WCo2Al (P4/mmm) | mBEEF | density of states within about 0.4 eV of the Fermi energy 0.446 states/eV per atom